DFT results

Within DFT-PBEsol, Se substituting for As (next to 4 Al) in GaAl5N3As3 (space group P3m1) (1 in 12) is found to have an average DOS within approximately ±0.4 eV of the Fermi level of 0.107 states/eV per atom.

Within DFT-PBE, orthorhombic Ga₃P₂As(010) surface (space group Imm2) (5.9 Å film) is found to have a calculated electronic band gap of 0.29 eV.

Within DFT-PBE, a Bi substitutional on Se (next to 3 Cd and 1 Zn) in trigonal CdZnSSe (space group P3m1) (1 in 8) is found to have a length of lattice vector a of 4.101 angstrom, a unit-cell edge length c of 13.86 angstrom, a doped-site bond distance d_avg, averaged over the 4 nearest neighbours of 2.777 angstrom and a relative change in mean atomic volume of 1.557 %.

Within DFT-PBE, trigonal ordered Sn₀.₂₅Si₀.₇₅(112̄0) surface (space group P3m1) (6.1 Å film, hydrogen-capped) is found to have a calculated Eg^dir of 2.390 eV.

A neutral Mg vacancy (site 4 of 4) in Mg6GaSb (space group Pmm2) (32-atom cell) was studied in DFT-PBE, where its average DOS within approximately ±0.4 eV of the Fermi level equals 0.438 states/eV per atom.

Within vdW-DF-C09, a N substitutional on O (site 3 of 4) in monoclinic ordered Mg₀.₂₅Zn₀.₇₅O (space group Pm) (6.25% N) is found to have a net spin magnetization integrated over the cell of 1 Bohr magnetons and a largest local spin magnetic moment μ_spin of 0.509 Bohr magnetons.

Within r2SCAN+rVV10, a 2D form of monoclinic ordered MoS₁.₅Se₀.₅ (space group P2₁/m) (1 layer) (remark: doubtful) is found to have an electron affinity of 4.06 eV.

Within DFT-PBE, orthorhombic CSi₃(100) surface (space group Fmm2) (5.1 Å film) is found to have a surface energy γ of 1.37 J/m2.

tetragonal KCdSb(100) surface (space group P4/nmm) (19.2 Å film) was studied in DFT-PBE (remark: doubtful: it includes the strain energy of another functional's geometry), where its surface energy γ equals 0.29 J/m2.

Cs4Br3Cl (space group Im-3m) was studied in DFT-PBEsol, where its E_form equals -1.92 eV/atom.

orthorhombic ordered W₀.₅Mo₀.₅(100) surface (space group Cmmm) (11.1 Å film) was studied in DFT-PBE, where its work function φ equals 4.01 eV.

A neutral Al-on-Sb antisite (next to 3 Al and 1 Ga) in Ga2Al3As3Sb2 (space group P1) (30-atom cell, from the pure elements) was studied in DFT-PBEsol, where its E_form equals 1.90 eV.